Calculated properties

formula; case; functional; remark; quadrupole coupling C_Q of ⁶⁷Zn [MHz]
amorphous InGaZnO4 quenched at 270 K/ps; "Zn atom (bonded to 4 O; 3.58 Å from the defect) at an O vacancy (charge 0; the missing O was bonded to 1 In and 2 Zn; nearest metals Zn at 1.7 Å, Zn at 1.7 Å, In at 2.5 Å, Ga at 3.6 Å and Zn at 3.6 Å)"; LAK on r2SCAN geometries; "such values missed their lab check; a learned potential made the glass"; 24.5